First-principles data

When Ca2CuH5 (I4mm) is calculated with r2SCAN, the crystallographic density D$_{x}$ is 2.91 g/cm³, the signed distance to the hull of all other phases (positive above) is 35 meV per atom, the atomisation energy per atom is 2.94 eV atom⁻¹ and the N(E$_{F}$) is 0.06 per eV per atom.
We ran r2SCAN on V2B2P (P-6m2) and found that its enthalpy of formation is -0.86 eV atom⁻¹.
When InPS4 (I-4) (gap: HSE06) is calculated with the Bethe-Salpeter equation (on r2SCAN's bands, from HSE06's gap), the optical gap (first bright exciton, based on the HSE06 fundamental gap) is 3.35 eV.
When MgAu$_{2}$Al (Fm$\bar{3}$m, No. 225) is calculated with r2SCAN, the crystallographic density D$_{x}$ is 11.10 g/cm³, the signed distance to the hull of all other phases (positive above) is 47 meV per atom, the atomisation energy per atom is 3.52 eV atom⁻¹ and the N(E$_{F}$) is 0.25 per eV per atom.